Calculated properties

According to r2SCAN, a neutral calcium-on-magnesium antisite in calcium magnesium hydride Ca$_{4}$Mg$_{3}$H$_{14}$ [P$\bar{6}$2m] (63-atom supercell, referenced to the pure elements) (remark: doubtful: it includes the strain energy of another functional's geometry) has a formation energy of -0.2 eV.